Computed values

We ran PBE0@PBE on Cd6S3Se2Te in No. 157 (under uniaxial strain of -3% in the [1-100] direction) and found that its computed minimum vertical band gap is 1.886 eV.
When Te2MoO9 in No. 164 (at p = 10 GPa) is calculated with PBE, the dilatation ΔV/V is -4.703 %.